Simulation summary

According to r2SCAN meta-GGA, rhombohedral NaLiSb2Te4 (R-3m) has an energy of formation of -0.52 eV/atom.